Calculated properties

[r²SCAN+rVV10] single silver atom on the TiN(111) surface capped by a full NH monolayer at the lattice sites of the next nitrogen layer (remark: this method missed its lab check on metal adatoms; an idealized termination): adsorption energy from the free atom (negative if bound) = -0.676 eV
[RPBE] one Au atom adsorbed on the Ir(111) slab with an applied equibiaxial tensile strain of 3% (remark: the same calculation in r2SCAN+rVV10 missed its lab check on metal adatoms): adsorption energy from the free atom (negative if bound) = -2.559 eV